{"formula": "CsCl-type CoBe", "xc": "r²SCAN", "net spin moment [Bohr magnetons per atom]": 0.23}
{"formula": "Ta₂O₅", "sg": "Pmmn, No. 59", "case": "(010) slab, 13.0 Å thick film", "xc": "MACE-MPA-0 (machine-learned potential)", "E_surf [J/m2]": 0.69}
{"formula": "Cu₂Y₄NaKS₈", "sg": "Amm2, No. 38", "xc": "PET-OMAD-S (machine-learned potential)", "G_VRH [GPa]": 30.46, "Young's modulus (Voigt–Reuss–Hill average) [GPa]": 77.06, "Γ-point frequency of the computational cell's topmost phonon branch [cm⁻¹]": 337.2, "ΔE_mix vs. Cmcm KY₂CuS₄ and Cmcm NaY₂CuS₄ [meV atom⁻¹]": 1.390}
{"formula": "wurtzite MgSe", "xc": "r²SCAN", "formation energy per atom [eV atom⁻¹]": -1.48, "measured": "MgSe (phase not stated): formation enthalpy = -65.2 kcal/mol (298 K)"}
{"formula": "ordered Sr₀.₂₅Ca₀.₇₅", "sg": "Pm3̄m, No. 221", "xc": "MACE-MPA-0 (machine-learned potential)", "Debye temperature ΘD from the average sound velocity [K]": 176.0}
{"formula": "ZnMg₂O₃", "sg": "C2/m, No. 12", "case": "(001) slab, 17.0 Å thick film", "xc": "GGA-PBEsol", "electron affinity χ [eV]": 3.60}
{"formula": "In₃TlN₄", "sg": "P3m1, No. 156", "case": "Al_In (site 2 of 3), 1 out of 12", "xc": "GGA-PBEsol", "ΔE_sub [eV]": -2.37}
{"formula": "rock-salt TiN", "case": "(001) slab, 18.8 Å thick film", "xc": "GGA-PBE", "remark": "doubtful: it includes the strain energy of another functional's geometry", "E_surf [J/m2]": 1.12}
{"formula": "Ba2ScTaO6", "sg": "Amm2", "case": "P substituting for O (next to 2 Ta), 8.33% P", "xc": "GGA-PBE", "unit-cell edge length a [Å]": 8.361, "cell parameter along the b axis [Å]": 6.069, "c [Å]": 6.069, "average of the 2 shortest interatomic distances from the doping site [Å]": 2.442, "atomic volume change ΔΩ/Ω0 [%]": 6.928}
{"formula": "K2Au2GeSe4", "sg": "Fddd", "case": "(001) surface, 11.8 Å film", "xc": "HSE06@PBE", "electron affinity χ [eV]": 3.21}
{"formula": "ZnHgCdSe₃", "sg": "P3m1, No. 156", "case": "(112̄0) slab, 4.3 Å thick film", "xc": "HSE", "ionization potential [eV]": 6.24}
{"formula": "Ga₄In₂SeS₅", "case": "two-dimensional crystal", "xc": "LDA", "remark": "doubtful", "electron affinity χ [eV]": 4.59}